Simulation summary

- InGaSTe (R3m), sheet, 3 layers: LDA calculated bandgap 0.35 eV
- ordered In₀.₈₇₅Al₀.₁₂₅P₀.₈₇₅As₀.₁₂₅ (No. 6), neutral vacancy on the In sublattice (V_In) (site 4 of 7), 32-atom supercell: PBEsol+SOC (remark: doubtful: the moment doesn't fit the electron count, so bands are partly filled on this k-mesh) total spin magnetic moment of the cell 1.391 Bohr magnetons, highest spin magnetic moment among all atomic sites 0.195 Bohr magnetons, maximum absolute local orbital moment 0.002 Bohr magnetons
- Pd₂PtY₃Mg₃(101̄0) slab (No. 189), 6.3 Å thick: r2SCAN+SOC calculated bandgap 0.00 eV
- SbSI (No. 12), As dopant on a S site (As_S), 1 of 12 replaced: optB86b-vdW calculated widest band gap in the vicinity of the Fermi level 1.047 eV, calculated HOMO-LUMO gap 0.000 eV; vs measured: undoped SbSI (phase not stated): band gap 1.8 eV (indirect, microrods)
- Cd₃SeTe₂ (No. 8), As dopant on a Te site (As_Te) (site 3 of 4), 1 of 12 replaced: r2SCAN a-axis lattice constant 14.97 Å, b-axis lattice constant 4.518 Å, c 12.75 Å, average nearest-neighbor distance at the 4-coordinate dopant site 2.589 Å, ΔV_atom/V_atom -1.327 %
- Zr₄ScN₅, slab cut parallel to the (110) plane, ~10 Å thick ({210} of the parent cubic lattice), outermost N replaced by C: r2SCAN density of states within about 0.2 eV of the Fermi energy 0.272 states/eV per atom
- AuPt₂Hf(110) slab (No. 123), 7.3 Å thick: r2SCAN+SOC E_surf 1.45 J m⁻²
- Sb2AsS2 (C2/m), sheet, 3 layers: HSE06+D3 IP 4.64 eV